Relaxed structures from a DFT study of Cd on Al's site in Ga7AlAs8 (F-43m)

They can include metastable forms and reference structures, such as a clean host or a free molecule. Learned potentials proposed many of the starting structures, and made any amorphous part.

A periodic cell (Al3As32CdGa28, charge -1), relaxed in r2SCAN with forces of up to 0.18 eV/Å left:
64
Lattice="0 11.3396 0 -11.3396 0 0 0 0 11.3396" pbc="T T T"
Al -0.002 5.667 0.002
Al -5.669 11.334 0.003
As -7.09 1.404 1.396
As -1.417 1.417 1.417
As -9.932 4.246 1.396
As -4.25 4.251 1.421
As -7.087 7.087 1.422
As -1.4 7.091 1.399
As -9.919 9.919 1.417
As -4.244 9.935 1.399
Ga -8.501 0 2.835
Ga -2.837 0.002 2.835
Ga -11.335 2.834 2.835
Ga -5.693 2.822 2.819
Ga -8.513 5.641 2.818
Ga -2.821 5.694 2.82
Ga -11.333 8.499 2.835
Ga -5.64 8.515 2.819
As -7.137 4.198 4.189
As -1.422 4.25 4.25
As -4.189 7.146 4.187
As -7.086 9.912 4.249
As -1.4 9.936 4.242
As -9.94 1.395 4.253
As -4.254 1.422 4.254
As -9.912 7.081 4.253
Ga -8.508 2.827 5.634
Ga -2.82 8.516 5.638
Ga -2.819 2.82 5.693
Cd -5.658 5.676 5.662
Ga 0 5.669 5.668
Ga -8.515 8.516 5.693
Ga -5.668 11.335 5.668
Al -0.003 11.334 5.668
As -7.081 1.43 7.079
As -1.396 1.403 7.089
As -4.189 4.195 7.139
As -9.906 4.255 7.079
As -7.139 7.146 7.138
As -1.424 7.087 7.086
As -9.933 9.94 7.088
As -4.249 9.912 7.085
Ga -8.496 0.008 8.495
Ga -2.836 0.001 8.501
Ga -11.327 2.84 8.495
Ga -5.637 2.826 8.508
Ga -2.819 5.642 8.513
Ga -8.51 5.699 8.508
Ga -11.335 8.501 8.501
Ga -5.695 8.517 8.513
As -9.921 1.414 9.919
As -4.255 1.396 9.94
As -1.396 4.247 9.932
As -7.081 4.255 9.905
As -9.941 7.081 9.94
As -4.253 7.082 9.91
As -7.089 9.94 9.933
As -1.417 9.919 9.918
Ga -8.497 2.839 11.326
Ga -2.836 2.834 11.335
Ga -5.668 5.669 11.337
Ga -8.502 8.501 11.334
Ga -2.836 8.499 11.332
Ga 0.001 11.338 11.338

A periodic cell (Al7As64CdGa56, charge -1), relaxed in r2SCAN:
128
Lattice="-11.3396 0 11.3396 0 11.3396 11.3396 -11.3396 11.3396 0" pbc="T T T"
As -1.417 1.418 1.417
As -4.249 4.251 1.412
As -7.088 7.089 1.411
As -9.921 9.922 1.417
Ga -5.668 2.835 2.833
Ga -8.505 5.672 2.832
As -1.412 4.251 4.249
As -7.089 9.928 4.249
As -4.251 1.414 4.25
As -7.087 4.254 4.252
As -9.927 7.089 4.25
As -4.254 7.087 4.253
As -12.739 9.941 4.254
As -9.939 12.74 4.254
Ga -8.505 2.834 5.67
Ga -2.833 2.834 5.667
Al -5.669 5.669 5.668
Ga -8.505 8.506 5.667
Al -11.338 11.34 5.671
As -7.087 1.412 7.087
As -9.926 4.251 7.088
As -4.252 4.254 7.086
As -12.766 7.086 7.085
As -7.085 7.086 7.084
As -1.411 7.089 7.087
As -15.591 9.912 7.085
As -9.92 9.923 7.086
As -4.249 9.928 7.089
As -12.756 12.757 7.085
As -7.084 12.767 7.084
As -9.912 15.593 7.085
Ga -5.67 2.834 8.504
Ga -8.504 5.669 8.504
Ga -2.833 5.672 8.504
Ga -11.341 8.499 8.497
Ga -5.668 8.505 8.504
Ga -14.179 11.338 8.498
Ga -8.498 11.343 8.497
Ga -11.336 14.18 8.498
As -9.922 1.418 9.921
As -12.739 4.257 9.938
As -7.088 4.252 9.926
As -15.592 7.085 9.911
As -9.922 7.087 9.921
As -4.251 7.089 9.926
As -18.424 9.939 9.936
As -12.758 9.921 9.92
As -7.087 9.922 9.92
As -1.417 9.922 9.921
As -4.255 12.739 9.939
As -15.592 12.757 9.921
As -9.921 12.758 9.921
As -12.756 15.593 9.92
As -7.085 15.593 9.911
As -9.939 18.425 9.938
Ga -11.339 0.001 11.338
Al -11.338 5.672 11.339
Ga -14.18 8.499 11.336
Ga -8.497 8.499 11.341
Al -17.007 11.338 11.337
Ga -11.339 11.339 11.339
Al -5.671 11.339 11.338
Ga -19.847 14.171 11.344
Ga -14.179 14.18 11.34
Ga -8.498 14.18 11.335
Ga -17.007 17.009 11.348
Al -11.338 17.007 11.337
Ga -14.17 19.848 11.345
As -9.938 4.256 12.739
As -4.254 9.94 12.739
As -18.422 12.74 12.737
As -12.737 18.424 12.737
As -12.756 7.087 12.755
As -7.085 7.086 12.765
As -15.592 9.923 12.756
As -9.92 9.921 12.758
As -12.757 12.758 12.757
As -7.086 12.757 12.755
As -15.591 15.593 12.766
As -9.921 15.592 12.756
Ga -14.173 5.669 14.173
Ga -17.01 8.506 14.173
Ga -11.336 8.499 14.18
Ga -19.847 11.347 14.168
Ga -14.18 11.343 14.18
Ga -8.498 11.338 14.179
Ga -22.672 14.171 14.169
Ga -17.037 14.165 14.164
Ga -11.341 14.181 14.179
Ga -19.851 16.981 14.164
Ga -14.163 17.04 14.163
Ga -11.345 19.848 14.17
Ga -16.979 19.853 14.163
Ga -14.17 22.674 14.17
As -18.49 15.528 15.528
As -15.526 18.492 15.526
As -9.912 7.086 15.592
As -12.757 9.923 15.591
As -7.085 9.912 15.59
As -15.593 12.767 15.592
As -9.922 12.757 15.592
As -12.767 15.593 15.591
Ga -14.173 8.506 17.01
Ga -17.008 11.348 17.008
Al -11.337 11.338 17.007
Ga -19.853 14.164 16.98
Ga -14.164 14.165 17.037
Ga -22.669 17.009 17.008
Cd -17.008 17.011 17.008
Ga -11.349 17.009 17.008
Ga -19.852 19.853 17.036
Ga -14.163 19.854 16.979
Ga -17.008 22.669 17.008
As -9.936 9.939 18.423
As -12.737 12.739 18.421
As -15.528 15.528 18.489
As -18.491 18.492 18.491
Ga -14.169 11.347 19.847
Ga -11.345 14.171 19.847
Ga -22.673 19.849 19.847
Ga -19.847 22.675 19.847
Ga -16.979 14.164 19.853
Ga -19.853 17.038 19.853
Ga -14.165 16.981 19.851
Ga -17.036 19.853 19.852
Ga -14.169 14.171 22.671
Ga -17.008 17.009 22.669
Ga -19.847 19.849 22.672

A periodic cell (Al3As32CdGa28, charge -1), relaxed in HSE06:
64
Lattice="0 11.3396 0 -11.3396 0 0 0 0 11.3396" pbc="T T T"
Al -0.001 5.667 0
Al -5.67 11.334 -0.001
As -7.088 1.398 1.395
As -1.416 1.419 1.415
As -9.936 4.247 1.395
As -4.25 4.251 1.421
As -7.084 7.085 1.42
As -1.397 7.09 1.397
As -9.918 9.92 1.414
As -4.247 9.939 1.397
Ga -2.834 0.002 2.834
Ga -11.337 2.834 2.836
Ga -5.694 2.82 2.816
Ga -8.516 5.642 2.816
Ga -2.819 5.696 2.818
Ga -11.334 8.502 2.834
Ga -5.64 8.516 2.818
Ga -8.502 11.338 2.836
As -4.25 1.423 4.249
As -7.151 4.185 4.18
As -1.422 4.251 4.249
As -9.913 7.085 4.249
As -4.179 7.156 4.18
As -7.084 9.915 4.249
As -1.397 9.938 4.246
As -9.941 1.395 4.252
Ga -8.513 2.823 5.637
Ga -2.819 8.517 5.64
Ga -5.667 -0.001 5.665
Ga -2.817 2.819 5.692
Ga -11.338 5.668 5.665
Cd -5.662 5.675 5.663
Ga -8.516 8.518 5.691
Al 0 11.334 5.669
As -7.081 1.426 7.081
As -1.396 1.399 7.088
As -9.91 4.255 7.081
As -1.421 7.085 7.083
As -9.935 9.939 7.088
As -4.251 9.916 7.083
As -4.179 4.185 7.151
As -7.151 7.157 7.151
Ga -8.498 0.007 8.496
Ga -11.329 2.838 8.495
Ga -5.638 2.823 8.512
Ga -2.817 5.642 8.516
Ga -8.513 5.698 8.512
Ga -11.338 8.5 8.5
Ga -5.693 8.519 8.515
Ga -2.836 11.338 8.501
As -9.918 1.418 9.919
As -4.252 1.394 9.94
As -1.395 4.247 9.935
As -7.081 4.255 9.909
As -9.941 7.084 9.94
As -4.251 7.085 9.913
As -7.09 9.94 9.934
As -1.416 9.92 9.919
Ga -11.337 -0.001 11.337
Ga -8.496 2.839 11.329
Ga -2.837 2.835 11.335
Ga -5.666 5.668 11.337
Ga -8.501 8.499 11.336
Ga -2.835 8.501 11.333

A periodic cell (Al3As32CdGa28, net moment 1 μB), relaxed in HSE06:
64
Lattice="0 11.3396 0 -11.3396 0 0 0 0 11.3396" pbc="T T T"
Ga -11.335 0.003 0.001
Al 0 5.674 0
Al -5.663 11.335 0
As -7.093 1.402 1.4
As -1.418 1.418 1.413
As -9.934 4.243 1.4
As -4.245 4.256 1.417
As -7.078 7.089 1.416
As -1.399 7.089 1.394
As -9.92 9.919 1.412
As -4.247 9.937 1.394
Ga -8.498 -0.001 2.838
Ga -11.336 2.838 2.839
Ga -5.662 2.824 2.82
Ga -8.512 5.674 2.82
Ga -2.814 5.7 2.821
Ga -11.337 8.508 2.831
Ga -5.637 8.522 2.82
Ga -2.828 11.338 2.831
As -9.943 1.392 4.246
As -4.244 1.414 4.25
As -7.176 4.161 4.169
As -1.424 4.25 4.247
As -4.188 7.148 4.18
As -7.085 9.913 4.248
As -1.398 9.938 4.244
As -9.923 7.09 4.251
Ga -2.816 8.52 5.64
Ga -5.666 0 5.666
Ga -8.521 2.814 5.659
Ga -2.803 2.814 5.691
Ga -11.337 5.669 5.666
Cd -5.66 5.675 5.668
Ga -8.522 8.533 5.691
Al 0 11.334 5.671
As -7.081 1.418 7.083
As -1.393 1.395 7.092
As -4.187 4.165 7.142
As -9.918 4.254 7.083
As -7.171 7.149 7.141
As -1.422 7.086 7.079
As -9.94 9.941 7.093
As -4.25 9.914 7.079
Ga -8.499 0.009 8.501
Ga -2.831 0 8.504
Ga -11.328 2.837 8.501
Ga -5.643 2.819 8.519
Ga -8.517 5.693 8.518
Ga -2.818 5.656 8.508
Ga -11.336 8.504 8.504
Ga -5.68 8.517 8.507
As -9.92 1.416 9.924
As -4.251 1.392 9.938
As -1.402 4.243 9.928
As -7.081 4.255 9.908
As -9.942 7.086 9.938
As -4.254 7.082 9.908
As -7.093 9.933 9.927
As -1.418 9.918 9.919
Ga -8.49 2.845 11.331
Ga -2.835 2.837 11.335
Ga -5.665 5.669 11.337
Ga -8.498 8.502 11.337
Ga -2.832 8.504 11.334

A periodic cell (Al3As32CdGa28, charge -1), relaxed in DD-RSH-CAM with forces of up to 0.12 eV/Å left:
64
Lattice="0 11.3396 0 -11.3396 0 0 0 0 11.3396" pbc="T T T"
Al -0.002 5.666 0.002
Al -5.67 11.333 0.001
As -7.088 1.396 1.391
As -1.416 1.418 1.414
As -9.939 4.248 1.391
As -4.25 4.251 1.421
As -7.085 7.085 1.42
As -1.394 7.09 1.393
As -9.919 9.92 1.414
As -4.247 9.942 1.393
Ga -2.834 0.003 2.834
Ga -11.338 2.834 2.835
Ga -5.692 2.817 2.813
Ga -8.519 5.644 2.814
Ga -2.816 5.694 2.815
Ga -11.332 8.501 2.834
Ga -5.642 8.519 2.815
Ga -8.502 11.337 2.835
As -4.25 1.423 4.249
As -7.156 4.18 4.174
As -1.422 4.251 4.249
As -9.913 7.085 4.25
As -4.174 7.162 4.174
As -7.084 9.915 4.249
As -1.394 9.942 4.246
As -9.945 1.39 4.253
Ga -8.516 2.82 5.638
Ga -2.816 8.52 5.642
Ga -2.814 2.816 5.691
Ga -11.338 5.668 5.665
Cd -5.662 5.675 5.663
Ga -8.519 8.521 5.69
Ga -5.667 11.338 5.665
Al -0.001 11.333 5.67
As -7.081 1.427 7.081
As -1.392 1.396 7.087
As -9.909 4.255 7.081
As -1.42 7.085 7.084
As -9.938 9.943 7.087
As -4.25 9.916 7.084
As -4.173 4.179 7.156
As -7.157 7.163 7.156
Ga -8.497 0.009 8.496
Ga -11.327 2.838 8.496
Ga -5.639 2.82 8.515
Ga -2.814 5.644 8.519
Ga -8.516 5.697 8.515
Ga -11.338 8.5 8.501
Ga -5.691 8.522 8.518
Ga -2.836 11.337 8.501
As -9.919 1.418 9.919
As -4.254 1.39 9.945
As -1.391 4.248 9.938
As -7.081 4.255 9.908
As -9.946 7.082 9.945
As -4.251 7.085 9.912
As -7.088 9.944 9.937
As -1.415 9.92 9.919
Ga -11.338 -0.001 11.337
Ga -8.496 2.839 11.327
Ga -2.836 2.835 11.336
Ga -5.667 5.668 11.337
Ga -8.501 8.499 11.336
Ga -2.835 8.501 11.332

A periodic cell (Al3As32CdGa28, net moment 1 μB), relaxed in DD-RSH-CAM with forces of up to 0.11 eV/Å left:
64
Lattice="0 11.3396 0 -11.3396 0 0 0 0 11.3396" pbc="T T T"
Ga -11.335 0.003 0.001
Al -0.001 5.673 0.001
Al -5.663 11.334 0.001
As -7.092 1.399 1.396
As -1.418 1.418 1.413
As -9.937 4.244 1.395
As -4.245 4.256 1.416
As -7.079 7.089 1.415
As -1.395 7.089 1.39
As -9.92 9.919 1.412
As -4.247 9.94 1.391
Ga -2.828 0 2.831
Ga -11.336 2.838 2.838
Ga -5.661 2.821 2.817
Ga -8.515 5.675 2.817
Ga -2.811 5.699 2.818
Ga -11.335 8.508 2.831
Ga -5.638 8.525 2.817
Ga -8.498 11.338 2.838
As -9.947 1.388 4.247
As -7.181 4.156 4.163
As -1.424 4.25 4.247
As -4.183 7.153 4.175
As -7.085 9.913 4.248
As -1.394 9.941 4.244
As -4.245 1.414 4.25
As -9.922 7.09 4.251
Ga -2.813 8.523 5.64
Ga -5.666 0 5.666
Ga -8.524 2.811 5.659
Ga -2.8 2.811 5.69
Ga -11.337 5.669 5.666
Cd -5.662 5.673 5.667
Ga -8.525 8.536 5.69
Al -0.001 11.333 5.672
As -7.081 1.419 7.083
As -1.389 1.392 7.091
As -4.181 4.16 7.148
As -9.917 4.255 7.083
As -1.422 7.086 7.079
As -7.176 7.155 7.147
As -9.942 9.945 7.092
As -4.249 9.914 7.079
Ga -8.499 0.01 8.501
Ga -2.831 0 8.504
Ga -11.326 2.837 8.501
Ga -5.643 2.816 8.522
Ga -8.52 5.693 8.521
Ga -2.816 5.657 8.511
Ga -11.336 8.504 8.504
Ga -5.679 8.52 8.51
As -9.92 1.416 9.924
As -4.253 1.388 9.943
As -1.398 4.245 9.931
As -7.081 4.256 9.908
As -9.947 7.084 9.943
As -4.255 7.081 9.908
As -7.091 9.937 9.93
As -1.417 9.918 9.919
Ga -8.49 2.845 11.329
Ga -2.834 2.837 11.336
Ga -5.665 5.669 11.337
Ga -8.498 8.502 11.337
Ga -2.833 8.503 11.332
